Computed values

HSE06 on r²SCAN geometries run on amorphous ternary oxide containing gallium and zinc in a mole ratio of 1 to 5, Zn atom (bonded to 4 O at 1.90 to 2.05 Å), sample 5, generated by quenching, no defect introduced (remark: such values missed their lab check; a learned potential made the glass) finished: quadrupole coupling C_Q of ⁶⁷Zn = 25.1 MHz
HSE06 on r²SCAN geometries run on amorphous ternary oxide containing gallium and zinc in a mole ratio of 1 to 2, Zn atom (bonded to 4 O; 2.66 Å from the defect) at interstitial H (charge +1; as a hydroxyl; nearest metals Zn at 2.4 Å, Ga at 2.4 Å, Zn at 2.5 Å, Zn at 2.7 Å and Ga at 2.9 Å) (remark: such values missed their lab check; a learned potential made the glass) finished: quadrupole coupling C_Q of ⁶⁷Zn = 24.8 MHz
HSE06 on r²SCAN geometries run on amorphous ternary oxide containing gallium and zinc in a mole ratio of 1 to 1, Zn atom (bonded to 4 O; 3.65 Å from the defect) (the higher in coupling of 2 such) at interstitial H (charge +1; as a hydroxyl; nearest metals Ga at 2.4 Å, Zn at 2.4 Å, Ga at 3.0 Å, Zn at 3.1 Å and Zn at 3.5 Å) (remark: such values missed their lab check; a learned potential made the glass) finished: quadrupole coupling C_Q of ⁶⁷Zn = 16.3 MHz
LAK on r²SCAN geometries run on amorphous ternary oxide containing indium and zinc in a mole ratio of 1 to 5, Zn atom (bonded to 4 O; to 5 O without the defect; 2.55 Å from the defect) at interstitial H (charge -1; as a hydroxyl; nearest metals Zn at 2.5 Å, Zn at 2.5 Å, Zn at 2.6 Å, Zn at 2.7 Å and In at 2.9 Å) (remark: such values missed their lab check; a learned potential made the glass; it may ionize in a larger cell; metals trap two of the electrons, and in HSE06 such forms are almost never as stable as charge +1; includes a lasting rearrangement of the glass) finished: quadrupole coupling C_Q of ⁶⁷Zn = 34.6 MHz